Calculated properties

With r2SCAN meta-GGA, we obtain for Rh5MnNb4 (space group P4/mmm) a niobium 4d density of states at the Fermi energy per eV per niobium atom of 1.00, a manganese 3d density of states at the Fermi energy per eV per manganese atom of 0.30 and a rhodium 4d density of states at the Fermi energy per eV per rhodium atom of 0.47.

With r2SCAN meta-GGA, we obtain for Pd8Mg2As (space group P4/mmm) a palladium 4d density of states at the Fermi energy per eV per palladium atom of 0.42, an arsenic 4s density of states at the Fermi energy per eV per arsenic atom of 0.076 and an arsenic 4p density of states at the Fermi energy per eV per arsenic atom of 0.35.

With r2SCAN meta-GGA, we obtain for LaCu2SnSb (space group P4/nmm) an antimony 5p density of states at the Fermi energy per eV per antimony atom of 0.071.

Calculations on Pd8SiP2 (space group C2/m) with r2SCAN meta-GGA yield a palladium 4d density of states at the Fermi energy per eV per palladium atom of 0.25, a silicon 3p density of states at the Fermi energy per eV per silicon atom of 0.34 and a phosphorus 3p density of states at the Fermi energy per eV per phosphorus atom of 0.42.

With r2SCAN+rVV10, we obtain for AuSb2Te (space group R-3m) a gold 5d density of states at the Fermi energy per eV per gold atom of 0.094, an antimony 5s density of states at the Fermi energy per eV per antimony atom of 0.040, an antimony 5p density of states at the Fermi energy per eV per antimony atom of 0.59, a tellurium 5s density of states at the Fermi energy per eV per tellurium atom of 0.037 and a tellurium 5p density of states at the Fermi energy per eV per tellurium atom of 0.47.

Calculations on Y5Ge2B8 (space group P4/mbm) with r2SCAN meta-GGA yield an yttrium 4d density of states at the Fermi energy per eV per yttrium atom of 0.50, a germanium 4s density of states at the Fermi energy per eV per germanium atom of 0.003, a germanium 4p density of states at the Fermi energy per eV per germanium atom of 0.17 and a boron 2p density of states at the Fermi energy per eV per boron atom of 0.16.

Calculations on AuMg2BaGe (space group I4mm) with r2SCAN meta-GGA yield a barium 5d density of states at the Fermi energy per eV per barium atom of 0.62, a gold 5d density of states at the Fermi energy per eV per gold atom of 0.044, a germanium 4s density of states at the Fermi energy per eV per germanium atom of 0.027 and a germanium 4p density of states at the Fermi energy per eV per germanium atom of 0.45.

Calculations on Ti2Ta4C3As3 (space group C2/c) with r2SCAN meta-GGA yield a titanium 3d density of states at the Fermi energy per eV per titanium atom of 0.45, a tantalum 5d density of states at the Fermi energy per eV per tantalum atom of 0.32, a carbon 2p density of states at the Fermi energy per eV per carbon atom of 0.045, an arsenic 4s density of states at the Fermi energy per eV per arsenic atom of 0.009 and an arsenic 4p density of states at the Fermi energy per eV per arsenic atom of 0.075.